First-principles data

We ran hybrid DFT (HSE06) on a substitutional vanadium impurity at the Sn site in distrontium stannate (Cmce, orthorhombic) (1 out of 4) and found that its cell length a is 5.675 angstrom, its lattice parameter b is 12.42 angstrom, its c-axis lattice parameter is 5.735 angstrom, its average nearest-neighbor distance at the 6-coordinate dopant site is 1.944 angstrom and its lattice volume change on a per-atom basis is -2.549 %.
When Mg$_{3}$ZnGa$_{4}$ (P-1, triclinic) is calculated with DFT (r2SCAN), the cell length a is 3.096 angstrom, the lattice parameter b is 5.521 angstrom and the c-axis lattice parameter is 9.247 angstrom.
We ran DFT (r2SCAN) on a Ni$_{\mathrm{Pd}}$ center (site 2 of 2) in YPd$_{4}$P$_{2}$ (C2/m, monoclinic) (1 out of 16) and found that its cell length a is 4.080 angstrom, its lattice parameter b is 13.04 angstrom, its c-axis lattice parameter is 4.157 angstrom, its average nearest-neighbor distance at the 2-coordinate dopant site is 2.220 angstrom and its lattice volume change on a per-atom basis is -1.087 %.
We ran DFT-PBEsol on MnPtPd$_{2}$ (P4/mmm, tetragonal) and found that its cell length a is 3.843 angstrom and its c-axis lattice parameter is 3.873 angstrom.
When Ga substituting for Pt (site 2 of 3) in Ca2Pt4ZnSi3 (P-4m2) (1 in 16) is calculated with DFT (r2SCAN), the cell length a is 4.210 angstrom, the c-axis lattice parameter is 9.969 angstrom, the average nearest-neighbor distance at the 4-coordinate dopant site is 2.523 angstrom and the lattice volume change on a per-atom basis is 0.357 %.
We ran DFT (r2SCAN) on a C$_{\mathrm{N}}$ center (site 1 of 4) in Y$_{3}$Sc$_{5}$N$_{8}$ (C2/m, monoclinic) (1 out of 16) and found that its cell length a is 21.64 angstrom, its lattice parameter b is 3.296 angstrom, its c-axis lattice parameter is 5.724 angstrom, its average nearest-neighbor distance at the 6-coordinate dopant site is 2.352 angstrom and its lattice volume change on a per-atom basis is 0.758 %.
When Sc$_{2}$CuSe (P2$_{1}$/m, monoclinic) is calculated with DFT (r2SCAN), the cell length a is 3.724 angstrom, the lattice parameter b is 3.860 angstrom and the c-axis lattice parameter is 10.79 angstrom.
When FrPbF$_{3}$ (R3c, rhombohedral) is calculated with hybrid DFT (HSE06), the cell length a is 6.962 angstrom and the c-axis lattice parameter is 16.57 angstrom.
When an Al$_{\mathrm{Co}}$ center (site 3 of 3) in Co$_{3}$Pt$_{2}$Pd$_{2}$Ni (P-4m2, tetragonal) (1 out of 12) is calculated with DFT (r2SCAN), the cell length a is 3.833 angstrom, the c-axis lattice parameter is 7.243 angstrom, the average nearest-neighbor distance at the 12-coordinate dopant site is 2.677 angstrom and the lattice volume change on a per-atom basis is 0.722 %.
We ran DFT-PBEsol on VW (Cmmm, orthorhombic) and found that its cell length a is 3.066 angstrom, its lattice parameter b is 4.401 angstrom, its c-axis lattice parameter is 4.250 angstrom, its theoretical density is 13.60 g/cm^3, its mean nearest-neighbor separation is 2.620 angstrom and its minimum nearest-neighbour distance is 2.620 angstrom.
When a free-standing 2D crystal of Zr$_{2}$Se$_{3}$Te is calculated with DFT (r2SCAN), the cell length a is 3.866 angstrom, the lattice parameter b is 6.690 angstrom and the vertical distance between the top and bottom atoms is 3.385 angstrom.
When diindium selenide (P-3m1, trigonal) is calculated with DFT (r2SCAN), the cell length a is 4.152 angstrom, the c-axis lattice parameter is 5.536 angstrom, the theoretical density is 6.201 g/cm^3, the mean nearest-neighbor separation is 2.949 angstrom and the minimum nearest-neighbour distance is 2.949 angstrom. Measurements on In2Se (phase not stated) find a density of 6.17 g/cm³.
When Ge substituting for Al (site 1 of 5) in Ti3Ru8Al5 (I4mm) (1 in 10) is calculated with DFT (r2SCAN), the cell length a is 4.259 angstrom, the c-axis lattice parameter is 24.15 angstrom, the average nearest-neighbor distance at the 8-coordinate dopant site is 2.602 angstrom and the lattice volume change on a per-atom basis is -0.036 %.
When CsK$_{2}$Cu$_{3}$Sb$_{2}$ (R-3m, rhombohedral) is calculated with DFT (r2SCAN), the cell length a is 6.126 angstrom and the c-axis lattice parameter is 22.16 angstrom.
When a Sr$_{\mathrm{La}}$ center in Ca$_{2}$Mg$_{3}$La (P4/mmm, tetragonal) (1 out of 4) is calculated with DFT (r2SCAN), the cell length a is 3.944 angstrom, the c-axis lattice parameter is 12.30 angstrom, the average nearest-neighbor distance at the 14-coordinate dopant site is 3.763 angstrom and the lattice volume change on a per-atom basis is 1.311 %.
When a Sn$_{\mathrm{Cr}}$ center in A15 trichromium silicide (1 out of 24) is calculated with DFT (r2SCAN), the cell length a is 4.524 angstrom, the average nearest-neighbor distance at the 14-coordinate dopant site is 2.695 angstrom and the lattice volume change on a per-atom basis is 2.990 %.
When GaAl3N3Sb (P3m1) is calculated with r2SCAN+rVV10, the cell length a is 3.099 angstrom, the c-axis lattice parameter is 13.89 angstrom, the theoretical density is 4.520 g/cm^3, the mean nearest-neighbor separation is 2.008 angstrom and the mean interlayer d-spacing is 13.89 angstrom.
We ran hybrid DFT (HSE06) on BaBF$_{5}$ (Pmn2$_{1}$, orthorhombic) and found that its cell length a is 5.004 angstrom, its lattice parameter b is 8.608 angstrom, its c-axis lattice parameter is 4.529 angstrom, its theoretical density is 4.139 g/cm^3, its mean nearest-neighbor separation is 1.768 angstrom and its minimum nearest-neighbour distance is 1.371 angstrom.
We ran DFT (r2SCAN) on SrAu$_{2}$Ga$_{2}$ (P4/nmm, tetragonal) and found that its cell length a is 4.514 angstrom and its c-axis lattice parameter is 10.49 angstrom.
We ran DFT-PBEsol on a (110) thin film of CaYS$_{2}$ (~11 Å slab cut parallel to the {100} planes of the cubic parent structure) and found that its cell length a is 5.517 angstrom, its lattice parameter b is 5.527 angstrom, its mean nearest-neighbor separation is 2.696 angstrom and its vertical distance between the top and bottom atoms is 8.459 angstrom.
When Nb substituting for Hf (site 2 of 2) in Hf2Zr2WC5 (R3m) (1 in 6) is calculated with DFT (r2SCAN), the cell length a is 3.248 angstrom, the c-axis lattice parameter is 39.84 angstrom, the average nearest-neighbor distance at the 6-coordinate dopant site is 2.274 angstrom and the lattice volume change on a per-atom basis is -0.517 %.
When a (100) thin film of RuRh$_{3}$ (~8 Å thick) is calculated with DFT-PBEsol, the cell length a is 3.772 angstrom, the lattice parameter b is 15.13 angstrom, the mean nearest-neighbor separation is 2.580 angstrom and the vertical distance between the top and bottom atoms is 5.606 angstrom.
We ran DFT (r2SCAN) on a Ru$_{\mathrm{W}}$ center in hexagonal tungsten silicide (P6$_{2}$22, hexagonal) (1 out of 9) and found that its cell length a is 4.576 angstrom, its c-axis lattice parameter is 6.602 angstrom, its average nearest-neighbor distance at the 10-coordinate dopant site is 2.607 angstrom and its lattice volume change on a per-atom basis is -0.080 %.
When Mg$_{2}$Pt$_{3}$Si (R-3m, rhombohedral) is calculated with DFT (r2SCAN), the cell length a is 5.433 angstrom, the c-axis lattice parameter is 11.28 angstrom, the theoretical density is 11.44 g/cm^3, the mean nearest-neighbor separation is 2.569 angstrom and the average bond length from Mg to its 16 closest atoms is 3.062 angstrom.